La<sub>7</sub>Ni<sub>16</sub> (space group No. 121) | r²SCAN | computed energy band gap 0.00 eV
Al<sub>2</sub>Sn<sub>4</sub>O<sub>11</sub> (space group No. 2) | DD-RSH-CAM with spin-orbit coupling | computed energy band gap 5.37 eV